Computed values

Calculations on tetragonal ordered Mg₀.₂₅Zn₀.₇₅ZrRh (I4mm) (under uniaxial strain of -2.4% in the [001] direction, other dimensions fixed) with DFT (PBEsol) yield a wavenumber of the lowest-lying optical phonon at the Brillouin zone centre (negative if imaginary) of 53.91 cm⁻¹. Calculations on tetragonal LiAg₂NbSe₄ (P4̄2m) with r2SCAN meta-GGA yield an E_f of -0.73 eV/atom. With HISS, we obtain for orthorhombic ordered AlP₀.₅As₀.₂₅Sb₀.₂₅ (Pmm2) an electron effective mass of 0.27 m_e. With TM, we obtain for orthorhombic RuCu₃ (Pmmm) an E_f of 0.22 eV/atom. Calculations on Hg4S3Te (Pmn21) with HSE06 hybrid DFT (remark: doubtful: the gap is so narrow that the bands may be inverted) yield an electron effective mass of 0.03 m_e. Calculations on rhombohedral SnPb₃Se₃Te (R3m) with DFT (PBEsol) (remark: doubtful) yield a static εr of 23.3. Calculations on orthorhombic AuSb (Cmcm) with DFT (PBEsol) yield a V/N of 24.3 Å^3/atom. With DFT (PBEsol), we obtain for tetragonal Ca₂PdN₂ (I4/mmm) a ρ0 × λ (∥ c) of 11.61 10⁻¹⁶ Ω m².